Calculated properties

Cd2OS [Cmc2_1]
functional: r²SCAN with spin–orbit coupling
remark: The undoped crystal's own electrons and holes change the coefficient by 10 μV/K or more up to 10¹⁸ per cm³ at 600 K and up to 10¹⁹ at 900 K, and the second set's often at heavier doping and lower temperature too. Those values, of which some even have their sign reversed, hang on the gap, and on giving electrons and holes the same relaxation time. r2SCAN usually makes a gap too narrow. HSE06 gives these bands a gap of 1.06 eV
undoped conductivity over relaxation time (c, 300 K): 0.00023 ×10¹⁸ per Ω m s
undoped conductivity over relaxation time (c, 600 K): 0.062 ×10¹⁸ per Ω m s
undoped conductivity over relaxation time (c, 900 K): 0.48 ×10¹⁸ per Ω m s

InScSe2 [R3m]
functional: HSE06 with spin–orbit coupling
undoped conductivity over relaxation time (300 K): 0.0021 ×10¹⁸ per Ω m s
undoped conductivity over relaxation time (600 K): 0.19 ×10¹⁸ per Ω m s
undoped conductivity over relaxation time (900 K): 1.1 ×10¹⁸ per Ω m s